Calculated properties

Cd₁₆PdTe₁₆ (R3m)
functional: DFT-r2SCAN
ΔEf: -0.53 eV/atom

BaNiC₂ (I4̄m2)
functional: DFT-PBEsol
remark: with most of the surface rearranged
Wulff-averaged surface energy: 0.35 J/m²
area fraction of the dominant facet family in the Wulff shape: 81 %
flatness of the equilibrium crystal shape: 1
crystal elongation from the Wulff construction: 2.82
Wulff shape sphericity Ψ: 0.76
formation energy ΔEf for a 5 nm crystallite: 0.102 eV/atom